Computed values

compound & space group & system & functional & result \\
\hline
(1 0 3) Ba$_6$ZnAl surface & I4/mmm, #139 & Zn termination above 3 Ba and, on the other side, 3 Ba termination above Al & r²SCAN & average surface energy of the two slab faces 0.38 J/m2; average of the principal surface stresses (mean of both faces, tension positive) 0.4 N/m \\
Ba4Cu3Ge20 & Pm-3n & (100) surface, ending in Ba3Cu2Ge4 over 2 Ge and, on the other side, ending in 2 Ge over 6 Ge & r²SCAN & average surface energy of the two slab faces 0.88 J/m2; average of the principal surface stresses (mean of both faces, tension positive) -0.2 N/m \\
(0 1 1) Y$_7$Au$_2$Te$_2$ surface & Imm2, #44 & Y termination above Y and Te & r²SCAN & average surface energy of the two slab faces 0.77 J/m2; average of the principal surface stresses (mean of both faces, tension positive) 0.8 N/m \\
(0 0 1) BaMg$_2$InSn surface & P4/nmm, #129 & Ba termination above Sn and, on the other side, Mg termination above 2 In & r²SCAN & average surface energy of the two slab faces 0.68 J/m2; average of the principal surface stresses (mean of both faces, tension positive) 0.1 N/m \\
Ti4P3 & I-43d & (310) surface, ending in P over Ti and, on the other side, ending in Ti over TiP2 & r²SCAN & average surface energy of the two slab faces 1.57 J/m2; average of the principal surface stresses (mean of both faces, tension positive) 1.9 N/m \\
BaSrNi4Ge2 & P-6m2 & (10-10) surface, ending in half a plane of Ge over BaNi2 and, on the other side, ending in half a plane of Ge over SrNi2 & r²SCAN & average surface energy of the two slab faces 1.28 J/m2; average of the principal surface stresses (mean of both faces, tension positive) 0.6 N/m \\
(1 0 0) CoMn$_4$O$_8$ surface & C2/m, #12 & 2 O termination above CoMn$_2$ and, on the other side, 2 O termination above 2 Mn & r²SCAN & average surface energy of the two slab faces 1.02 J/m2; average of the principal surface stresses (mean of both faces, tension positive) 2.4 N/m \\
LaRh2SnGe & P4/nmm & (001) surface, ending in half a plane of La over Ge and, on the other side, ending in half a plane of La over Rh & r²SCAN & average surface energy of the two slab faces 1.48 J/m2; average of the principal surface stresses (mean of both faces, tension positive) 1.1 N/m \\
(0001) trigonal GST-147 surface & - & Te termination above Sb, Te and Sb and, on the other side, Te termination above Sb, Te and Ge & r2SCAN+rVV10 & average surface energy of the two slab faces 0.16 J/m2; cleavage energy per unit area 20.0 meV/Å^2; average of the principal surface stresses (mean of both faces, tension positive) 0.2 N/m \\
(0 1 0) MgNiO$_3$ surface & Pnma, #62 & O termination above Ni and, on the other side, MgO termination above O & r2SCAN+U & average surface energy of the two slab faces 1.46 J/m2; filled surface-state position with respect to the VB maximum 0.30 eV; average of the principal surface stresses (mean of both faces, tension positive) 0.4 N/m \\
(10$\bar{1}$4) Ba$_6$Ga$_5$O surface & R$\bar{3}$c, #167 & Ba termination above 2 Ga and, on the other side, Ba termination above Ba & r²SCAN & average surface energy of the two slab faces 0.52 J/m2; average of the principal surface stresses (mean of both faces, tension positive) 0.5 N/m \\
wurtzite InN & P63mc & (0001) surface, ending in N over In and, on the other side, ending in In over N & r²SCAN & average surface energy of the two slab faces 2.13 J/m2; average of the principal surface stresses (mean of both faces, tension positive) -1.4 N/m \\
SnNbSe2 & P63/mmc & (10-11) surface, ending in half a plane of Se over Sn and, on the other side, ending in half a plane of Se over Se and Nb & r²SCAN & average surface energy of the two slab faces 0.70 J/m2; average of the principal surface stresses (mean of both faces, tension positive) 0.2 N/m \\
(1 0 1) Sr$_2$Rh$_4$Sn$_3$Sb surface & P$\bar{4}$m2, #115 & half a plane of Sr termination above RhSb and, on the other side, half a plane of Sr termination above RhSn & r²SCAN & average surface energy of the two slab faces 1.05 J/m2; average of the principal surface stresses (mean of both faces, tension positive) 0.8 N/m \\
(1 0 0) Ca$_5$Mg$_4$Rh$_4$ surface & I4/m, #87 & Ca termination above Rh and, on the other side, Rh termination above Mg & r²SCAN & average surface energy of the two slab faces 0.92 J/m2; average of the principal surface stresses (mean of both faces, tension positive) 0.6 N/m \\
(0 0 1) PrIrP surface & I4$_1$md, #109 & P termination above Ir and, on the other side, Pr termination above Ir & r²SCAN & average surface energy of the two slab faces 1.69 J/m2; average of the principal surface stresses (mean of both faces, tension positive) 0.1 N/m \\
Sc2Mg2Ag2AuZn & P-4m2 & (101) surface, ending in half a plane of Ag over 2 Sc and, on the other side, ending in half a plane of Ag over 2 Mg & r²SCAN & average surface energy of the two slab faces 1.27 J/m2; average of the principal surface stresses (mean of both faces, tension positive) 1.1 N/m \\
(3 1 1) AlCr$_5$Se$_8$ surface & F$\bar{4}$3m, #216 & Se (out of 3 Se) termination above Se, Al, 2 Cr (out of 3 Cr) and Cr and, on the other side, Cr (out of 3 Cr) termination above 2 Se (out of 3 Se) and Cr & r²SCAN & average surface energy of the two slab faces 0.62 J/m2; average of the principal surface stresses (mean of both faces, tension positive) 0.4 N/m \\
CrRh3 & Pm-3m & (100) surface, ending in 2 Rh over CrRh and, on the other side, ending in CrRh over 2 Rh & r²SCAN & average surface energy of the two slab faces 2.56 J/m2; average of the principal surface stresses (mean of both faces, tension positive) 2.1 N/m \\
(1 0 0) L12 TaIr$_3$ surface & - & TaIr termination above 2 Ir and, on the other side, 2 Ir termination above TaIr & r²SCAN & average surface energy of the two slab faces 3.57 J/m2; average of the principal surface stresses (mean of both faces, tension positive) 3.4 N/m \\
(1 1 1) Zr$_2$Al$_3$ surface & Fdd2, #43 & Zr termination above Al and, on the other side, Al termination above Al and Zr & r²SCAN & average surface energy of the two slab faces 1.94 J/m2; average of the principal surface stresses (mean of both faces, tension positive) 1.7 N/m \\
La3Ga5TaO14 & P321 & (10-10) surface, ending in Ga over O and, on the other side, ending in O over GaO & r²SCAN & average surface energy of the two slab faces 0.96 J/m2; average of the principal surface stresses (mean of both faces, tension positive) 1.7 N/m \\
AlSiCN & P3m1 & (10-11) surface, ending in Al over N and, on the other side, ending in Si over C & r²SCAN & average surface energy of the two slab faces 3.25 J/m2; average of the principal surface stresses (mean of both faces, tension positive) -1.0 N/m \\
(0 0 1) Ba$_7$Bi$_3$O$_2$ surface & I4/mmm, #139 & BaBi termination above Ba$_2$O and, on the other side, Ba$_2$O termination above Bi & r2SCAN+rVV10 & average surface energy of the two slab faces 0.45 J/m2; average of the principal surface stresses (mean of both faces, tension positive) 1.2 N/m \\